* Au2ZrCl6 (space group P-3m1): DD-r2SCANH calculated energy band gap 3.7 eV